DFT results

HfSeS (P3m1), 3 + 3 superlattice by PET-OMAD-S+D3(BJ) (machine-learned potential) -> polycrystalline shear modulus in the Voigt-Reuss-Hill approximation 33.10 GPa, VRH-averaged elastic modulus E 79.96 GPa, ν (Hill average) 0.208
MgZnCd2O4 (Pm), 2 + 2 superlattice by MACE-MPA-0 (machine-learned potential) -> polycrystalline shear modulus in the Voigt-Reuss-Hill approximation 27.17 GPa, VRH-averaged elastic modulus E 74.73 GPa, ν (Hill average) 0.375, longitudinal acoustic velocity (polycrystalline average) 5.007 km s⁻¹, vt (polycrystal) 2.238 km s⁻¹, Debye temperature derived from elastic moduli 308.4 K
ordered HfSi0.5Ge0.5O4 (No. 82) by SevenNet-l3i5 (machine-learned potential) -> polycrystalline shear modulus in the Voigt-Reuss-Hill approximation 90.09 GPa, VRH-averaged elastic modulus E 238.5 GPa, elastic constant C11 386.3 GPa, elastic constant C12 182.8 GPa, elastic constant C13 147.6 GPa, elastic constant C33 318.5 GPa
ordered MnAlSi0.5Ge0.5 (No. 129), 2 + 2 superlattice by SevenNet-0 (machine-learned potential) -> polycrystalline shear modulus in the Voigt-Reuss-Hill approximation 21.57 GPa, VRH-averaged elastic modulus E 60.94 GPa, elastic constant C11 146.3 GPa, elastic constant C12 76.08 GPa, elastic constant C13 107.3 GPa, elastic constant C33 221.5 GPa
AlMnIn2O6 (No. 164), 2 + 2 superlattice by MACE-MPA-0 (machine-learned potential) -> polycrystalline shear modulus in the Voigt-Reuss-Hill approximation 67.40 GPa, VRH-averaged elastic modulus E 178.5 GPa, ν (Hill average) 0.324, longitudinal acoustic velocity (polycrystalline average) 6.704 km s⁻¹, vt (polycrystal) 3.418 km s⁻¹, Debye temperature derived from elastic moduli 501.8 K
La2MnCoSiGe (Pmm2), 1 + 1 superlattice by SevenNet-l3i5 (machine-learned potential) -> polycrystalline shear modulus in the Voigt-Reuss-Hill approximation 21.33 GPa, VRH-averaged elastic modulus E 56.91 GPa, highest zone-center phonon frequency of the computed cell 313.2 cm^-1
Nb6InMg (No. 115), 2 + 2 superlattice by PET-MAD-S 1.6 (machine-learned potential) -> polycrystalline shear modulus in the Voigt-Reuss-Hill approximation 8.65 GPa, VRH-averaged elastic modulus E 25.39 GPa
CsRbSn2Br6 (P4/mmm), 1 + 1 superlattice by DFT-LDA -> polycrystalline shear modulus in the Voigt-Reuss-Hill approximation 9.97 GPa, VRH-averaged elastic modulus E 26.37 GPa, ν (Hill average) 0.323, longitudinal acoustic velocity (polycrystalline average) 2.999 km s⁻¹, vt (polycrystal) 1.534 km s⁻¹, Debye temperature derived from elastic moduli 154.0 K
rutile TiO2 (No. 136) by RPBE -> polycrystalline shear modulus in the Voigt-Reuss-Hill approximation 105.8 GPa, VRH-averaged elastic modulus E 267.4 GPa, elastic constant C11 238.4 GPa, elastic constant C12 144.9 GPa, elastic constant C13 135.0 GPa, elastic constant C33 447.7 GPa [observed: shear modulus = 108.1 GPa (rutile, isotropic polycrystalline average), Young's modulus = 283 GPa (rutile, ceramic), C11 = 284.2 GPa (rutile, single crystal, 100 K), C12 = 177.96 GPa (rutile, single crystal, 298 K), C13 = 150 GPa (rutile), C33 = 484 GPa (rutile, single crystal, 293 K)]
Co6VTa (No. 65), 1 + 1 superlattice by MACE-MPA-0 (machine-learned potential) -> polycrystalline shear modulus in the Voigt-Reuss-Hill approximation 96.13 GPa, VRH-averaged elastic modulus E 250.1 GPa, ν (Hill average) 0.301, longitudinal acoustic velocity (polycrystalline average) 5.724 km s⁻¹, vt (polycrystal) 3.056 km s⁻¹, Debye temperature derived from elastic moduli 446.3 K
PtPdAs4 (No. 2), 1 + 1 superlattice by MACE-MPA-0 (machine-learned potential) -> polycrystalline shear modulus in the Voigt-Reuss-Hill approximation 44.59 GPa, VRH-averaged elastic modulus E 116.4 GPa, highest zone-center phonon frequency of the computed cell 253.9 cm^-1, ν (Hill average) 0.305, longitudinal acoustic velocity (polycrystalline average) 4.416 km s⁻¹, vt (polycrystal) 2.339 km s⁻¹
ordered Cd0.25Zn0.75Se0.25S0.25Te0.5 (No. 156), 1 + 1 superlattice by Stillinger-Weber (force field) -> polycrystalline shear modulus in the Voigt-Reuss-Hill approximation 30.65 GPa, VRH-averaged elastic modulus E 80.77 GPa, elastic constant C11 124.2 GPa, elastic constant C12 61.28 GPa, elastic constant C13 46.28 GPa, elastic constant C33 111.7 GPa
ordered Cd0.5Hg0.5S0.5Se0.5 (No. 17), 1 + 1 superlattice by Stillinger-Weber (force field) -> polycrystalline shear modulus in the Voigt-Reuss-Hill approximation 28.10 GPa, VRH-averaged elastic modulus E 72.62 GPa, ν (Hill average) 0.292, longitudinal acoustic velocity (polycrystalline average) 3.789 km s⁻¹, vt (polycrystal) 2.053 km s⁻¹, Debye temperature derived from elastic moduli 229.0 K
ordered Sn0.25Si0.375Ge0.375 (No. 6), 1 + 1 superlattice by GFN1-xTB (tight binding) -> polycrystalline shear modulus in the Voigt-Reuss-Hill approximation 29.05 GPa, VRH-averaged elastic modulus E 77.11 GPa, highest zone-center phonon frequency of the computed cell 457.4 cm^-1